1. CaAg2Se2 in P-3m1: r²SCAN net magnetic moment 0.00 μB/atom